r²SCAN run on orthorhombic NiTaP2 (Pnma, No. 62) finished: magnitude of e²qQ/h at the Ni site = 10.5 MHz, maximum nickel nuclear quadrupole resonance (NQR) frequency = 5.41 MHz
r²SCAN run on BaTa2F11 (Ibam) finished: slope of ln(magnetic moment) vs. ln(volume) = 0.02, B = 54.9 GPa